Computed values

| Compound | Case | Functional | Remark | E_des of the gaseous product [eV] |
|---|---|---|---|---|
| amorphous SiO2 carrying 2.1 O-bound trimethylsilyl groups and 2.1 OH on each square nanometer | etch step (*O)3Si(OH) + HF(g) + NH3(g) → (*O)2SiF(OH) + *OH + NH3(g) (HF breaking the Si-O back bond, with NH3 as the proton's relay), Si site, reactant r(Si-O) = 1.60, 1.61, 1.62, 1.65 Å, rupture of the 1.61 Å bond, A_cell = 1.45 nm² | RPBE//r2SCAN+rVV10 | not checked against measurements; a better way to the gas may need less; one patch of a glass that a learned potential made; one site of one small amorphous model | 0.23 |
| H-Si(110) surface with each top Si atom singly terminated | etch step (*Si)SiCl3 → *SiCl + SiCl2(g) (SiCl2 leaving; once the site has reacted with 2 HCl), supercell cross-section 1.25 nm² | HSE06-D3(BJ)//r2SCAN+rVV10 | r2SCAN+rVV10 missed its lab check on desorption; may include the relief of strain in an etched pit; other bonds change too | 0.52 |